Simulation summary

## K2ZnSe2 [Ibam], neutral Zn vacancy (VZn)
r2SCAN+rVV10 results
net moment change per monovacancy (ΔM_vac): 0.00 μ_B

## Sr13Nd3Al8Ta8O48 [I-4], neutral O vacancy
r2SCAN results
remark: 4f moments left out
net moment change per monovacancy (ΔM_vac): -0.07 μ_B